First-principles data

formula & symmetry & case & functional & remark & result \\
\hline
Si(CH3)3(N(C(CH3)(NCH3))(CH3)) in the adsorbed state on the (0001) face of Ru & - & - & r2SCAN+rVV10//rev-vdW-DF2 & the same calculation in rev-vdW-DF2 missed its lab check on binding energies & Gibbs free energy change on adsorption (harmonic) at 200 °C and 10 Pa -0.77 eV; Gibbs free energy change on adsorption (harmonic) at 300 °C and 10 Pa -0.41 eV; Gibbs free energy change on adsorption (harmonic) at 400 °C and 10 Pa -0.05 eV \\
freestanding ZrO2 membrane with (010) faces and 6 cation layers, derived from the monoclinic P21/c polymorph & - & 2 HF(ads) per side per cell, cell area 27 Å² & r2SCAN+rVV10 & not checked against measurements & effective co-ordination number of cation layer 1, counting inwards from each face and averaging the two 6.8; effective co-ordination number of cation layer 2, counting inwards from each face and averaging the two 6.8; effective co-ordination number of cation layer 3, counting inwards from each face and averaging the two 6.7 \\
the gas-phase dissociative ionization e⁻ + MoCl(OH) → Mo(OH) + Cl⁺ + 2 e⁻ & - & - & PBE0-D3(BJ)//ωB97X-D3(BJ) & not checked against measurements & thermochemical threshold at 0 K 17.18 eV \\
Mo(110) with half a monolayer of O adsorbed at three-fold hollows in a (2×1) pattern & - & surface Mo atom (bonded to O and 9 Mo, and to N and 2 F of the adsorbate; 0.9 Å below the adsorbate-free surface's top heavy atom) beside reacted NF3 (split into N (on Mo) and 3 × F (on Mo)), coverage 0.89 × 10¹⁴ cm⁻² & r2SCAN ΔSCF on r2SCAN+rVV10 geometries & its lab check passed, but had no case like this; other products may be lower & BE(Mo 3d5/2) relative to the Fermi edge with single-line experimental calibration 228.65 eV; molybdenum 3d5/2 core-electron binding energy shift (ΔCEBE) from the same level in the substrate 0.76 eV; Mo 3d5/2 core-level shift excluding final-state screening, relative to the same line of the substrate 0.82 eV; Mo 3d5/2 final-state shift vs. the substrate line -0.06 eV \\
perovskite cell of 4 SrTiO3 units with 1 of its titanium atoms replaced by hafnium & - & (001) layer lattice-matched to SrRuO3 by in-plane strain, P4 symmetry & HSE06 on r2SCAN+rVV10 geometries & not checked against measurements; functionals give different space groups; for one orientation of the dopants & calculated Eg 3.60 eV \\
wurtzite GaN & P63mc & Si on Ga's site next to interstitial N, charge 0, Cs symmetry, atom: the defect's Si, with 4 N as neighbours & r²SCAN & - & largest wavenumber from the one-atom partial Hessian (rest of the lattice frozen) 653 cm^-1; single-atom vibrational frequency along the axis of intermediate stiffness with all other atoms frozen 545 cm^-1; single-atom vibrational frequency in the softest direction with all other atoms frozen 509 cm^-1 \\
monoclinic (P21/c) Hf0.5Zr0.5O2 with Be on 3.12% of the cation sites and compensating vacancies on 1.56% of the O sites & - & clamped to the polar phase's (001) plane at 0% biaxial strain, in its own lowest orientation, one quasi-random Zr16Hf15BeO63 cell & LDA & not checked against measurements & mean strain-clamped static permittivity, electronic plus ionic 18.2; strain-clamped static relative permittivity normal to the film, longest cell axis out of plane and unique twofold axis in plane 15.2; orientationally averaged ε∞ 5.09; minimum principal value of the static relative permittivity tensor at fixed strain 15.0; second-largest principal static permittivity at constant strain 19.5; maximum principal value of the clamped static dielectric tensor (constant strain) 20.0 \\
cleavage of the Ga–P bond by aqueous OH⁻ in the Ga(OH)2(H2O)-PH2 cluster model of GaP & - & 1 M etchant, +2 explicit H2O, hydrolytic cleavage & ωB97M-V/C-PCM//B3LYP-D4 & this method missed its lab check; the change with temperature is unreliable; the metal has fewer neighbors than in many solids, so may react far more easily than its film; the metal may hold too few waters; ωB97M-V's barriers on metals are below measured ones & log10 of the pseudo-first-order Eyring rate constant per bond in s⁻¹ at 80 °C and 1 mol/L etchant -1.6 \\
tantalum trialuminide (Al3Ta) & I4/mmm, #139 & (101) facet, outer planes as cut: Al/Ta/Al/Al at depths of 0.0/0.9/1.8/2.6 Å, axes: 3.8 × 3.8 × 8.6 Å & RPBE//rev-vdW-DF2 & not checked against measurements & surface energy (at mid-range chemical potentials) 2.22 J m-2 \\
H at the Σ5 (001) twist grain boundary in fcc Cu & - & interstitial, 3.13 solute atoms per nm² & LAK + Landauer transport & the same calculation in r2SCAN missed its lab check on pure metals' clean boundaries; may not be converged & change in specific resistance relative to the clean grain boundary 0.078 fΩ m²; RA product 0.235 fΩ m²; mean electron reflectance 20.6 %; ballistic Landauer conductance per unit area 0.8767 ×10¹⁵ S/m² \\
Sc-doped wurtzite GaN with Sc on 50% of cation sites & - & (0001) epitaxial film, +3% biaxial strain, alloy modeled by one Ga24Sc24N48 SQS & r²SCAN & not checked against measurements & lattice parameter a 3.485 Å; lattice constant c 4.860 Å \\
amorphous 5:1:6 indium-gallium-zinc oxide & - & O atom (bonded to 2 In, 1 Ga and 1 Zn at 1.89 to 2.44 Å), defect-free quenched configuration #1 & r2SCAN with semicore states & such values missed their lab check; a learned potential made the glass & ¹⁷O quadrupolar coupling constant C_Q -2.92 MHz \\
gas-phase EI fragmentation MoO2Br + e⁻ → [MoOBr]⁺ + O + 2e⁻ & - & - & ωB97M-V//ωB97X-D3(BJ) & not checked against measurements; unsure, as CCSD(T) disagrees & thermochemical threshold at 0 K 14.21 eV \\
ligand-exchange intermediate for SiCl4(g) + AlH(CH3)2(g) → SiHCl3(g) + Al(CH3)2Cl(g) & - & singlet state, after bond formation but before bond cleavage & ωB97X-D3(BJ) & - & Al–Cl distance (bond formed in the reaction) 2.32 Å; Mayer bond order of the Al–Cl bond formed in the reaction 0.56 \\
interstitial O in amorphous In-Zn oxide (In:Zn = 1:1) & - & at a site where it rests at charge 0 as a peroxide ion, with O bonded to Zn at 1.94 Å, In at 2.22 Å, Zn at 2.38 Å, and O bonded to Zn at 1.95 Å, In at 2.28 Å, Zn at 2.47 Å, Fermi level at the conduction band minimum, against ½O2 & HISS & a learned potential made the glass; not checked against measurements, and a related check on crystals missed; a single hole may be bound too weakly; one site in one model & ΔEf (charge -1) 0.64 eV \\
bare C54-TiSi2(001) & - & surface Ti atom (bonded to 6 Si, and to N of the adsorbate; 0.1 Å below the adsorbate-free surface's top heavy atom) beside intact adsorbed N2, coverage 0.64 per nm² & r2SCAN on r2SCAN+rVV10 geometries & the thin slab distorts; the surface is metastable, as it has a lower form; a bond of the surface opens & initial-state Bader charge of Ti (no core hole) 1.33 e; final-state partial charge on Ti from Bader analysis, including the charge of the core hole 0.93 e \\
gaseous CHCCCH & - & N2 bath gas at 100 Pa, reactant at 10 Pa & unimolecular rate theory on r2SCAN-D4//PBE0-D3(BJ) & the same calculation in ωB97M-V missed its lab check on main-group rates; faster routes may be missing & common logarithm of the upper bound to the total one-step unimolecular thermal decomposition rate in s⁻¹ at 100 °C -55.6; common logarithm of the upper bound to the total one-step unimolecular thermal decomposition rate in s⁻¹ at 200 °C -40.2; common logarithm of the upper bound to the total one-step unimolecular thermal decomposition rate in s⁻¹ at 300 °C -30.2; common logarithm of the upper bound to the total one-step unimolecular thermal decomposition rate in s⁻¹ at 400 °C -23.2 \\
Ga- and F-doped o-ZrO2 (Pca2₁), Ga on 6.25% of cation sites and F on 3.12% of anion sites & - & mechanically free, single Zr30Ga2O62F2 SQS, monodomain, long axis as 1, polarization as 3, sign of P taken from the fluorite reference & PBEsol & not checked against measurements & C44 73 GPa; C55 68 GPa; C66 104 GPa \\
dissociation step *CH2NH → *CH2 + *NH on the (110) facet of NiAl terminated by both Al and Ni & - & - & rev-vdW-DF2 & this method missed its lab check & activation energy (Ea) relative to the adsorbed reactant state 1.02 eV; Ea,app (from the gas-phase reactant) -0.17 eV \\
Sc-doped wurtzite AlN with Sc on 41.7% of cation sites & - & zero stress, single Al28Sc20N48 SQS, homogeneous polarization switching via the nonpolar h-BN-like phase & r2SCAN+rVV10 & this method missed its lab check; probably an upper bound; real films switch at far lower fields & intrinsic switching field from the maximum slope of the energy path, forward 7.6 MV/cm; intrinsic coercive field for backward switching, from the steepest slope of the energy path 7.8 MV/cm \\
gaseous C2F5COF & - & name: pentafluoropropionyl fluoride & ωB97M-V//ωB97X-D3(BJ) & - & weight of O-centered 2p orbitals in the vertical-ionization hole orbital 58 %; weight of F-centered 2p orbitals in the vertical-ionization hole orbital 23 %; weight of C-centered 2p orbitals in the vertical-ionization hole orbital 14 %; root-mean-square orbital radius r_rms of the electron removed by vertical ionization 1.7 Å \\
CH2CHCH/Rh(211) & - & - & rev-vdW-DF2 & - & net atoms-in-molecules (AIM) charge of the adsorbate -0.24 e; ΔΦ_ads at an area of 1.07 nm² per adsorbate -0.41 eV; largest harmonic frequency of the adsorbed species 3012 cm^-1 \\
aluminium (Al) & - & substitutional phosphorus & r²SCAN & the same calculation in PBEsol missed its lab check & isotropic elastic dipole (positive for lattice expansion) -1.2 eV \\
gaseous tetrakis(dimethylamido)molybdenum (Mo(NMe2)4) & - & Mo atom (bonded to 4 N), isolated molecule & PBEsol ΔSCF on r2SCAN+rVV10 geometries & its lab check passed, but lacked some of these elements; its calibration, in a metal, may not carry over; less sure for a transition metal in a compound & vacuum-referenced Mo 3d5/2 core-level binding energy calibrated against one experimental peak 233.27 eV \\